First-principles data

- film of cubic PbTe(100) on trigonal SrSb2O6(10-12): r²SCAN+rVV10 interfacial work of separation 0.631 J/m^2, shortest interatomic distance across the interface 2.30 Å, interface dipole Δ -0.677 eV
- film of tetragonal Nb5Se4(100) on rhombohedral RhF3(10-14): r²SCAN+rVV10 (remark: this method failed a lab check: work of separation) interfacial work of separation 2.38 J/m^2
- film of tetragonal AlInAs2(001) [zincblende (100)] on rock-salt NiO(100): r²SCAN+rVV10 interfacial work of separation 1.00 J/m^2, shortest interatomic distance across the interface 2.22 Å, interface dipole Δ 0.342 eV
- film of hcp Lu(0001) on C15 NdPt2(111), fit 3: r²SCAN+rVV10 interfacial work of separation 3.11 J/m^2, shortest interatomic distance across the interface 2.57 Å, contact potential across the interface -0.700 eV
- film of hexagonal MoS2(0001) on rhombohedral RhF3(01-12): r²SCAN+rVV10 interfacial work of separation 0.326 J/m^2, shortest interatomic distance across the interface 2.72 Å, interface dipole Δ -1.92 eV
- film of cubic TiPtSn(110) on zinc-blende ZnTe(110): r²SCAN+rVV10 interfacial work of separation 1.80 J/m^2, shortest interatomic distance across the interface 2.61 Å, interface dipole Δ 0.403 eV
- film of cubic CdSe(111)A on hexagonal WS2(0001): r²SCAN+rVV10 interfacial work of separation 0.344 J/m^2, shortest interatomic distance across the interface 3.23 Å, interface dipole Δ 0.272 eV
- film of trigonal Ta2C(10-10) on orthorhombic TiGe2(111): r²SCAN+rVV10 interfacial work of separation 3.53 J/m^2, shortest interatomic distance across the interface 2.16 Å, contact potential across the interface -0.589 eV